At the GGA-PBE level, monoclinic LiAu (space group P2/m, monoclinic) shows a minimum pair distance r_min around Au sites of 2.624 Å.